DFT results

## Ca$_{4}$FeCo(CN)$_{4}$ (C2/m, monoclinic)
r2SCAN meta-GGA results
calculated density: 3.12 g/cm³
crystal binding energy relative to isolated atoms: 5.34 eV atom⁻¹
D(E$_{F}$): 0.091 per eV per atom

## Li$_{2}$SrMg(PO$_{4}$)$_{2}$ (P-3, trigonal)
r2SCAN meta-GGA results
calculated density: 3.52 g/cm³
energy above the convex hull of competing phases: -1 meV atom⁻¹
crystal binding energy relative to isolated atoms: 5.44 eV atom⁻¹

## LiTaSe2 (R3m)
r2SCAN meta-GGA results
calculated density: 7.95 g/cm³
crystal binding energy relative to isolated atoms: 4.78 eV atom⁻¹

## GdCu2In (Fm-3m)
r2SCAN meta-GGA results
calculated density: 9.08 g/cm³
energy above the convex hull of competing phases: 40 meV atom⁻¹
crystal binding energy relative to isolated atoms: 3.88 eV atom⁻¹
D(E$_{F}$): 0.34 per eV per atom

## CuZn$_{2}$AlTe$_{4}$ (I-42m, tetragonal)
r2SCAN meta-GGA results
calculated density: 5.43 g/cm³
crystal binding energy relative to isolated atoms: 2.94 eV atom⁻¹

## MgNi$_{6}$O$_{7}$ (R-3, rhombohedral)
r2SCAN+U results
calculated density: 6.32 g/cm³
energy above the convex hull of competing phases: 0 meV atom⁻¹

## Fe$_{6}$NiSn (R-3m, rhombohedral)
r2SCAN meta-GGA results
calculated density: 8.32 g/cm³
energy above the convex hull of competing phases: 107 meV atom⁻¹
crystal binding energy relative to isolated atoms: 4.44 eV atom⁻¹
D(E$_{F}$): 0.63 per eV per atom

## CdI2-type VI2 (P-3m1)
r2SCAN+U results
calculated density: 4.84 g/cm³
expt.: density 5 g/cm³ (273 K)

## Tl$_{2}$Ag$_{2}$HfSe$_{4}$ (C2/m, monoclinic)
r2SCAN+rVV10 results
calculated density: 8.49 g/cm³
energy above the convex hull of competing phases: 17 meV atom⁻¹
crystal binding energy relative to isolated atoms: 3.88 eV atom⁻¹

## Ba$_{2}$CaGa$_{6}$ (P6/mmm, hexagonal)
r2SCAN meta-GGA results
calculated density: 5.08 g/cm³
crystal binding energy relative to isolated atoms: 3.15 eV atom⁻¹
D(E$_{F}$): 0.54 per eV per atom

## KCuHfSe$_{3}$ (Cmcm, orthorhombic)
DFT (PBE) results
calculated density: 5.80 g/cm³
energy above the convex hull of competing phases: -97 meV atom⁻¹
crystal binding energy relative to isolated atoms: 4.22 eV atom⁻¹

## Rh$_{8}$Hg$_{2}$Cd$_{3}$Sn$_{3}$ (Pm-3m, cubic)
r2SCAN meta-GGA results
calculated density: 12.12 g/cm³
energy above the convex hull of competing phases: 33 meV atom⁻¹
crystal binding energy relative to isolated atoms: 3.87 eV atom⁻¹
D(E$_{F}$): 0.24 per eV per atom